With r²SCAN, we obtain for an O atom (neighbours In at 2.10 Å (which has 5 O), In at 2.11 Å (5 O), In at 2.14 Å (4 O); 2.19 Å from the defect) at an O vacancy holding one H (charge -1; as H on metal; the missing O was bonded to 3 In; nearest metals In at 2.0 Å, In at 2.2 Å, In at 2.3 Å, Ga at 3.2 Å and Zn at 3.6 Å) in amorphous InGaZnO₄ with a low mass density of 4.75 g cm⁻³ (remark: such values missed their lab check; a learned potential made the glass; it may ionize in a larger cell; metals trap two of the electrons, and in HSE06 such forms are almost never as stable as charge +1) a quadrupole coupling C_Q of ¹⁷O of 3.68 MHz and a field-gradient asymmetry η of 0.50.
Calculations on an O atom (bonded to 1 In and 3 Zn; 3.36 Å from the defect) at an O vacancy (charge 0; the missing O was bonded to 1 In and 3 Zn; nearest metals Zn at 1.7 Å, Zn at 1.8 Å, In at 2.0 Å, Zn at 2.4 Å and In at 3.3 Å) in In-Zn-O in the amorphous phase (In:Zn at. ratio 1:3) with HSE06 on r2SCAN geometries (remark: such values missed their lab check; a learned potential made the glass) yield a quadrupole coupling C_Q of ¹⁷O of -2.65 MHz.
Calculations on an O atom (bonded to 1 Ga and 2 Zn; 3.04 Å from the defect) at interstitial H (charge +1; as a hydroxyl; nearest metals Zn at 2.2 Å, Zn at 2.4 Å, Ga at 2.4 Å, Zn at 2.5 Å and Zn at 2.5 Å) in amorphous In-Ga-Zn-O (In:Ga:Zn = 1:3:2) with r²SCAN (remark: such values missed their lab check; a learned potential made the glass) yield a quadrupole coupling C_Q of ¹⁷O of 5.56 MHz and a field-gradient asymmetry η of 0.64.
With HSE06 on r2SCAN geometries, we obtain for an O atom (bonded to 1 In and 2 Ga; 3.95 Å from the defect) at interstitial H (charge +1; as a hydroxyl; nearest metals Ga at 2.4 Å, In at 2.7 Å, In at 2.8 Å, Ga at 3.1 Å and Ga at 3.3 Å) in In-Ga-O in the amorphous phase (In:Ga at. ratio 1:1) (remark: such values missed their lab check; a learned potential made the glass) a quadrupole coupling C_Q of ¹⁷O of 4.11 MHz.
With LAK on r2SCAN geometries, we obtain for an O atom (bonded to 2 In and 2 Zn at 1.97 to 2.24 Å) in amorphous In-Ga-Zn-O (In:Ga:Zn = 2:1:1) (defect-free, quenched sample 5) (remark: such values missed their lab check; a learned potential made the glass) a quadrupole coupling C_Q of ¹⁷O of -1.95 MHz.
With HSE06 on r2SCAN geometries, we obtain for an O atom (bonded to 2 In and 1 Zn; to 2 In and 2 Zn without the defect; 2.75 Å from the defect) at an O vacancy holding one H (charge +1; as H on metal; the missing O was bonded to 3 In; nearest metals In at 2.0 Å, In at 2.5 Å, Zn at 2.8 Å, In at 2.9 Å and In at 3.3 Å) in amorphous In-Ga-Zn-O (In:Ga:Zn = 4:2:3) (remark: such values missed their lab check; a learned potential made the glass) a quadrupole coupling C_Q of ¹⁷O of 4.13 MHz.
With LAK on r2SCAN geometries, we obtain for an O atom (neighbours Ga at 1.87 Å (which has 4 O), Zn at 1.91 Å (3 O), Zn at 2.07 Å (4 O), Zn at 2.10 Å (4 O); 2.84 Å from the defect) at an O vacancy (charge +2; the missing O was bonded to 4 Zn; nearest metals Zn at 1.9 Å, Zn at 2.4 Å, Zn at 2.7 Å, Zn at 2.8 Å and Ga at 3.1 Å) in Ga-Zn-O in the amorphous phase (Ga:Zn at. ratio 1:5) (remark: such values missed their lab check; a learned potential made the glass; includes a lasting rearrangement of the glass) a quadrupole coupling C_Q of ¹⁷O of 2.44 MHz and a field-gradient asymmetry η of 0.17.
Calculations on an O atom (bonded to 3 Ga; 2.81 Å from the defect) at interstitial H (charge -1; as H on metal; nearest metals Ga at 1.5 Å, Ga at 1.8 Å, Ga at 3.0 Å, Ga at 3.1 Å and Ga at 3.2 Å) in Ga-Zn-O in the amorphous phase (Ga:Zn at. ratio 5:1) with r²SCAN (remark: such values missed their lab check; a learned potential made the glass; usually not the lowest form at this charge) yield a quadrupole coupling C_Q of ¹⁷O of 4.66 MHz and a field-gradient asymmetry η of 0.85.
Calculations on an O atom (bonded to 2 In and 2 Zn; 3.20 Å from the defect) at interstitial H (charge +1; as a hydroxyl; nearest metals Zn at 2.5 Å, Zn at 2.6 Å, Zn at 2.6 Å, Zn at 2.9 Å and Zn at 3.0 Å) in amorphous In-Ga-Zn oxide (In:Ga:Zn = 1:1:2) with LAK on r2SCAN geometries (remark: such values missed their lab check; a learned potential made the glass; includes a lasting rearrangement of the glass) yield a quadrupole coupling C_Q of ¹⁷O of 2.08 MHz.
With r2SCAN with semicore states, we obtain for an O atom (bonded to 2 In and 1 Ga at 1.85 to 2.12 Å) in amorphous In-Ga oxide (In:Ga = 3:1) (defect-free, quenched sample 2) (remark: such values missed their lab check; a learned potential made the glass) a quadrupole coupling C_Q of ¹⁷O of 4.52 MHz.
Calculations on an O atom (bonded to 1 In and 3 Zn; 3.20 Å from the defect) at interstitial H (charge -1; as a hydroxyl; nearest metals Zn at 2.3 Å, Zn at 2.3 Å, Zn at 2.6 Å, Zn at 2.7 Å and Zn at 2.9 Å) in In-Zn-O in the amorphous phase (In:Zn at. ratio 1:5) with HSE06 on r2SCAN geometries (remark: such values missed their lab check; a learned potential made the glass; it may ionize in a larger cell; metals trap two of the electrons, and in HSE06 such forms are almost never as stable as charge +1) yield a quadrupole coupling C_Q of ¹⁷O of -3.02 MHz.
Calculations on an O atom (bonded to 2 In and 1 Ga at 1.84 to 2.24 Å) in amorphous In-Ga-Zn-O (In:Ga:Zn = 1:4:1) (defect-free, quenched sample 1) with HSE06 on r2SCAN geometries (remark: such values missed their lab check; a learned potential made the glass) yield a quadrupole coupling C_Q of ¹⁷O of 5.64 MHz.
With LAK on r2SCAN geometries, we obtain for an O atom (bonded to 2 In and 1 Ga; 2.99 Å from the defect) at an O vacancy (charge +2; the missing O was bonded to 2 In and 2 Zn; nearest metals In at 2.2 Å, In at 2.3 Å, Zn at 2.4 Å, Zn at 2.8 Å and Zn at 3.0 Å) in amorphous In-Ga-Zn oxide (In:Ga:Zn = 3:1:1) (remark: such values missed their lab check; a learned potential made the glass) a quadrupole coupling C_Q of ¹⁷O of 2.65 MHz.
With HSE06 on r2SCAN geometries, we obtain for an O atom (bonded to 1 Ga and 2 Zn; to 1 Ga and 3 Zn without the defect; 3.32 Å from the defect) at an O vacancy holding one H (charge +1; as H on metal; the missing O was bonded to 1 In and 3 Zn; nearest metals Zn at 1.9 Å, Zn at 1.9 Å, Zn at 1.9 Å, In at 2.4 Å and Zn at 3.4 Å) in amorphous In-Ga-Zn-O (In:Ga:Zn = 1:1:4) (remark: such values missed their lab check; a learned potential made the glass) a quadrupole coupling C_Q of ¹⁷O of -3.10 MHz.
With r²SCAN, we obtain for an O atom (bonded to 3 In and 1 Zn; 2.95 Å from the defect) at an O vacancy holding two H (charge +2; as one H on metal and a hydroxyl; the missing O was bonded to 4 In; nearest metals In at 2.0 Å, In at 2.1 Å, In at 2.4 Å, In at 2.6 Å and In at 3.5 Å) in amorphous In-Zn oxide (In:Zn = 1:1) (remark: such values missed their lab check; a learned potential made the glass) a quadrupole coupling C_Q of ¹⁷O of 1.12 MHz and a field-gradient asymmetry η of 0.77.
With LAK on r2SCAN geometries, we obtain for an O atom (bonded to 3 In and 1 Ga; 3.80 Å from the defect) at interstitial H (charge -1; as a hydroxyl; nearest metals Ga at 2.7 Å, Zn at 2.7 Å, In at 2.9 Å, In at 2.9 Å and In at 3.1 Å) in amorphous In-Ga-Zn oxide (In:Ga:Zn = 2:2:1) (remark: such values missed their lab check; a learned potential made the glass; metals trap two of the electrons, and in HSE06 such forms are almost never as stable as charge +1) a quadrupole coupling C_Q of ¹⁷O of 2.43 MHz.
Calculations on an O atom (bonded to 2 In and 1 Ga; to 3 In and 1 Ga without the defect; 3.32 Å from the defect) at an O vacancy (charge 0; the missing O was bonded to 2 In and 1 Ga; nearest metals In at 1.7 Å, In at 1.8 Å, Ga at 2.2 Å, In at 3.6 Å and Zn at 3.8 Å) in amorphous In-Ga-Zn oxide (In:Ga:Zn = 10:1:1) with LAK on r2SCAN geometries (remark: such values missed their lab check; a learned potential made the glass; it may ionize in a larger cell) yield a quadrupole coupling C_Q of ¹⁷O of 1.78 MHz.
With HSE06 on r2SCAN geometries, we obtain for an O atom (bonded to 3 In and 1 Zn; 2.67 Å from the defect) at an O vacancy holding one H (charge +1; as H on metal; the missing O was bonded to 1 In and 3 Zn; nearest metals Zn at 1.8 Å, In at 2.1 Å, Zn at 2.4 Å, Zn at 2.4 Å and In at 3.6 Å) in amorphous In-Ga-Zn-O (In:Ga:Zn = 5:1:6) (remark: such values missed their lab check; a learned potential made the glass; the sign means little, as η is near 1) a quadrupole coupling C_Q of ¹⁷O of 1.45 MHz.
With LAK on r2SCAN geometries, we obtain for an O atom (bonded to 1 In and 2 Ga; 2.81 Å from the defect) at interstitial H (charge -1; as a hydroxyl; nearest metals Ga at 2.5 Å, Ga at 2.6 Å, Zn at 2.6 Å, In at 2.8 Å and Ga at 2.8 Å) in amorphous In-Ga-Zn oxide (In:Ga:Zn = 1:2:1) (remark: such values missed their lab check; a learned potential made the glass; it may ionize in a larger cell; metals trap two of the electrons, and in HSE06 such forms are almost never as stable as charge +1) a quadrupole coupling C_Q of ¹⁷O of 4.98 MHz.